At the HSE06@PBE level, Hf4SO7 [P1] shows a calculated smallest direct gap of 4.932 eV.
At the GGA-PBEsol level, Sn<sub>2</sub>NiAg<sub>5</sub> [Pmmn, no. 59] (ε<sub>biax</sub> = +1.6% in the (100) plane) shows a volume of 17.4 Å³/atom.
According to MACE-MPA-0 (machine-learned potential), Ga3PtSm [I-4m2] has an energy of formation of -0.74 eV/atom.
According to PW91, AgLi<sub>3</sub> [I4/mmm, no. 139] has a volume of 16.9 Å³/atom.